r2SCAN with HSE06's shift gives amorphous Ge27Te73 (remark: a learned potential made the glass) an optical constant n at 1550 nm of 4.299.
r2SCAN with HSE06's shift gives non-crystalline Se$_{0.43}$Te$_{0.31}$Ge$_{0.26}$ (remark: a learned potential made the glass) an optical constant n at 1550 nm of 2.948.